Calculated properties

Ag2CdSiSe3S in Cm, monoclinic, substitutional aluminum on the silicon site by r²SCAN+rVV10 with HSE06 band edges => trap level Et − Ev (−1/0) 0.11 eV, trap depth Ec − Et (−1/0) 1.41 eV
TiSi2O6 in C2/c, interstitial O by r²SCAN with HSE06 band edges (remark: further charges may be stable) => trap level Et − Ev (0/+2) 1.61 eV, trap depth Ec − Et (0/+2) 3.60 eV, trap level Et − Ev (−2/0) 3.22 eV, trap depth Ec − Et (−2/0) 1.99 eV
Mg3(BO3)F3 in P63/m, F on O's site by r²SCAN with HSE06 band edges => trap level Et − Ev (−1/+1) 5.28 eV, trap depth Ec − Et (−1/+1) 2.31 eV
HfSnO4 in Cmmm, orthorhombic, substitutional aluminum on the hafnium site by hybrid DFT (HSE06) (remark: further charges may be stable) => trap level Et − Ev (−1/0) 0.70 eV, trap depth Ec − Et (−1/0) 3.41 eV
lead zirconate titanate 50/50 in R3m, rhombohedral, substitutional chromium on the lead site, site 3a at 0 0 0 by hybrid DFT (HSE06) => trap level Et − Ev (+1/+3) 1.06 eV, trap depth Ec − Et (+1/+3) 2.84 eV, trap level Et − Ev (0/+1) 1.90 eV, trap depth Ec − Et (0/+1) 2.01 eV, trap level Et − Ev (−1/0) 3.09 eV, trap depth Ec − Et (−1/0) 0.81 eV
chalcopyrite CdGeP2 in I-42d, interstitial P by hybrid DFT (HSE06) => trap level Et − Ev (0/+1) 0.91 eV, trap depth Ec − Et (0/+1) 0.76 eV, trap level Et − Ev (−1/0) 1.18 eV, trap depth Ec − Et (−1/0) 0.49 eV
indium sulphide in I41/amd, tetragonal, substitutional tin on the indium site, site 8c at 0 0 0 by hybrid DFT (HSE06) (remark: further charges may be stable) => trap level Et − Ev (0/+1) 1.85 eV, trap depth Ec − Et (0/+1) 0.02 eV
MgHg2CdTe4 in I-42m, tetragonal, missing tellurium atom by DD-RSH-CAM => trap level Et − Ev (0/+2) 0.91 eV, trap depth Ec − Et (0/+2) 0.51 eV, trap level Et − Ev (−2/0) 1.25 eV, trap depth Ec − Et (−2/0) 0.18 eV
CsNaTe in P4/nmm, tetragonal, substitutional antimony on the tellurium site by r²SCAN+rVV10 with HSE06 band edges => trap level Et − Ev (0/+1) 0.48 eV, trap depth Ec − Et (0/+1) 2.42 eV, trap level Et − Ev (−1/0) 1.46 eV, trap depth Ec − Et (−1/0) 1.44 eV
BaHf(BO3)2 in R-3c, rhombohedral, missing oxygen atom by hybrid DFT (HSE06) (remark: further charges may be stable) => trap level Et − Ev (0/+2) 3.73 eV, trap depth Ec − Et (0/+2) 2.87 eV, trap level Et − Ev (−1/0) 5.48 eV, trap depth Ec − Et (−1/0) 1.11 eV, trap level Et − Ev (−2/−1) 5.94 eV, trap depth Ec − Et (−2/−1) 0.65 eV
Mg3SeS2 in Immm, orthorhombic, missing sulfur atom by DD-RSH-CAM (remark: further charges may be stable) => trap level Et − Ev (+1/+2) 2.29 eV, trap depth Ec − Et (+1/+2) 1.48 eV, trap level Et − Ev (0/+1) 2.65 eV, trap depth Ec − Et (0/+1) 1.12 eV
Sc2Mo3O12 in Pbcn, Mg on Sc's site by r²SCAN with HSE06 band edges => trap level Et − Ev (−1/0) 1.23 eV, trap depth Ec − Et (−1/0) 3.91 eV